Simulation summary

Q: What does r²SCAN give for LaRhTl2 (Cmcm, no. 63)?
A: The net magnetic moment μ is 0.00 μB per atom.

Q: What does r²SCAN give for NaBaCaNbO5 (P4/nmm)?
A: The net magnetic moment μ is 0.00 μB per atom.

Q: What does r²SCAN give for Ta2Os5IrB (P4/nmm, no. 129)?
A: The net magnetic moment μ is 0.00 μB per atom.

Task: estimate the r²SCAN+U+rVV10 result for VI2 (Fd-3m, no. 227).
Answer: net magnetic moment μ 0.00 μB per atom

Q: What does r²SCAN+rVV10 give for Ra7Ba2Bi2S6 (Imm2, no. 44)?
A: The net magnetic moment μ is 0.00 μB per atom.

Task: estimate the r²SCAN result for C7N (R-3m).
Answer: net magnetic moment μ 0.00 μB per atom

Q: What does r²SCAN give for Ba3CuBeO5 (P21/m) (remark: the magnetic order is undecided)?
A: The net magnetic moment μ is 0.10 μB per atom.

Q: What does r²SCAN give for SrMg2N2 (P-3m1)?
A: The net magnetic moment μ is 0.00 μB per atom.